{"formula": "Rb2CdF6", "sg": "Fm-3m", "xc": "MS-PBEl", "enthalpy of formation [eV/atom]": -1.81}
{"formula": "Cd2ThS4", "sg": "Cmmm", "case": "cell parameters taken from Ca2ThS4", "xc": "MGGAC", "calculated VBM–CBM gap [eV]": 1.31}
{"formula": "TaTi2SiC4", "sg": "P3m1", "case": "-2.4% uniaxial strain along [0001], other dimensions held", "xc": "HSE06", "density of states within about 0.2 eV of the Fermi energy [states/eV per atom]": 0.191, "energy relative to the unstrained structure [meV/atom]": 7.090, "longitudinal stress in uniaxial tension (+) or compression (−) [GPa]": -7.513}
{"formula": "Ba2NiZn", "sg": "R3m", "xc": "PET-OMat-S (machine-learned potential)", "stiffness matrix element C11 [GPa]": 31.38, "stiffness matrix element C12 [GPa]": 16.27, "stiffness matrix element C13 [GPa]": -0.26, "stiffness matrix element C33 [GPa]": 0.22, "stiffness matrix element C44 [GPa]": 0.00}
{"formula": "Ti4Fe", "sg": "I4/m", "case": "at 6 GPa", "xc": "HSE06", "lowest optical phonon frequency at Γ (imaginary shown as negative) [cm-1]": 48.90}
{"formula": "SnGe3S2Se2", "sg": "R3m", "case": "(0001) plane strained biaxially by -1%", "xc": "PET-OMat-S (machine-learned potential)", "remark": "without LO-TO splitting", "highest Γ-point phonon frequency [cm-1]": 267}
{"formula": "Sr6As3I2Cl", "sg": "C2/m", "xc": "PBEsol", "longitudinal wave velocity of the polycrystalline aggregate [km s⁻¹]": 3.507, "polycrystalline transverse sound velocity [km s⁻¹]": 2.024, "Debye characteristic temperature from elastic data [K]": 208.0}
{"formula": "Fe3N2", "sg": "I4/mmm", "case": "+1.5% uniaxial strain along [100]", "xc": "PBEsol", "remark": "not the ground state", "atomic volume [Å3/atom]": 8.8}
{"formula": "Mg2ZrTiN4", "sg": "P2/m", "xc": "TASK", "calculated VBM–CBM gap [eV]": 1.26}
{"formula": "silica (SiO2)", "sg": "Ibam", "xc": "r2SCAN+D3(BJ)", "lowest optical phonon frequency at Γ (imaginary shown as negative) [cm-1]": -52.25, "mean high-frequency relative permittivity": 2.378, "directionally averaged long-wavelength refractive index": 1.542, "measured": "SiO2 (amorphous): electronic permittivity 2.25; SiO2 (amorphous, fused quartz): refractive index 1.46 (visible)"}
{"formula": "Zr4SnPN2", "sg": "P-6m2", "xc": "MACE-MPA-0 (machine-learned potential)", "bulk modulus [GPa]": 168}
{"formula": "CdZn2SSe2", "sg": "Cm", "case": "+1% uniaxial strain along [100]", "xc": "PBEsol", "remark": "doubtful", "mean high-frequency relative permittivity": 7.202, "directionally averaged long-wavelength refractive index": 2.684}
{"formula": "LiIBr2", "sg": "P63/mmc", "case": "uniaxially strained by -2% along [1-100]", "xc": "PBEsol", "atomic volume [Å3/atom]": 30.0}
{"formula": "FeNi5", "sg": "P4/mmm", "xc": "EAM (force field)", "atomic volume [Å3/atom]": 11.0}
{"formula": "K2Li3I5", "sg": "C2/m", "xc": "revPBE0", "calculated VBM–CBM gap [eV]": 5.74}
{"formula": "NbAuAl2", "sg": "P4/mmm", "case": "cell parameters taken from NbRhAl2", "xc": "PBEsol", "remark": "doubtful", "ωp ∥ c [eV]": 5.006}
{"formula": "V3Co4Zn", "sg": "R-3m", "xc": "r2SCAN", "lowest optical phonon frequency at Γ (imaginary shown as negative) [cm-1]": 145.2}
{"formula": "Na4RaP2", "sg": "R-3m", "case": "uniaxially strained by -1% along [1-100]", "xc": "r2SCAN+D3(BJ)+SOC", "atomic volume [Å3/atom]": 25.4}
{"formula": "Pb3HgSe2Te2", "sg": "R-3m", "xc": "r2SCAN", "electron effective mass [m_0]": 0.18}
{"formula": "rubidium tellurite (Rb2TeO3)", "sg": "P321", "case": "under biaxial strain of +1.5% in the (0001) plane, other dimensions fixed", "xc": "PET-OMAD-S (machine-learned potential)", "energy relative to the unstrained structure [meV/atom]": 1.835, "direction-averaged in-plane stress σip (positive for tension) [GPa]": 0.827}
{"formula": "Fr2Au6Se3S", "sg": "Cm", "xc": "PET-MAD-S 1.6+D3(BJ) (machine-learned potential)", "remark": "doubtful: it relaxed to a cell whose proportions differ from the given one's by over 8%", "enthalpy of formation [eV/atom]": -0.48}
{"formula": "TaTiSi", "sg": "Fmmm", "xc": "PBEsol+DMFT", "calculated VBM–CBM gap [eV]": 0.00}
{"formula": "SnPbSi2O8", "sg": "Cmm2", "xc": "r2SCAN", "calculated VBM–CBM gap [eV]": 1.47}
{"formula": "InGa2P2Sb", "sg": "Imm2", "case": "uniaxial [010] strain of -2.25%, laterally clamped", "xc": "HSE06", "remark": "without LO-TO splitting", "highest Γ-point phonon frequency [cm-1]": 349}
{"formula": "Zr5TaIr2", "sg": "P-4m2", "xc": "PBEsol", "enthalpy of formation [eV/atom]": -0.44}
{"formula": "Sn5GeSi3C", "sg": "Cm", "case": "(001) plane strained biaxially by -1.5%", "xc": "LDA", "density of states within about 0.2 eV of the Fermi energy [states/eV per atom]": 0.047, "energy relative to the unstrained structure [meV/atom]": 4.477, "direction-averaged in-plane stress σip (positive for tension) [GPa]": -2.046}
{"formula": "NiPtPd8Bi2", "sg": "C2/m", "case": "at 3 GPa", "xc": "r2SCAN", "atomic volume [Å3/atom]": 15.8}
{"formula": "Rb2SiGeH6", "sg": "Pm", "xc": "HISS", "bulk modulus [GPa]": 11}
{"formula": "InGaAl3P5", "sg": "Imm2", "xc": "r2SCAN", "remark": "doubtful", "electron effective mass [m_0]": 0.34}
{"formula": "KAgF2", "sg": "R-3m", "xc": "LDA", "calculated VBM–CBM gap [eV]": 2.43}
{"formula": "WNi3", "sg": "R-3m", "xc": "MACE-MPA-0 (machine-learned potential)", "largest normal-mode wavenumber at the simulation cell's Brillouin-zone center [cm-1]": 229.9}
{"formula": "Sb4Se3", "sg": "R-3m", "case": "+1% uniaxial strain along [1-100]", "xc": "rVV10", "atomic volume [Å3/atom]": 29.7}